First-principles data

We ran r2SCAN on LaCo3B [Imma] and found that its local magnetic moment on La is -0.15 μ_B and its local magnetic moment on B is -0.06 μ_B.
We ran r2SCAN on NbNiP8 [P-31c] and found that its local magnetic moment on Nb is 0.39 μ_B and its local magnetic moment on Ni is -0.03 μ_B.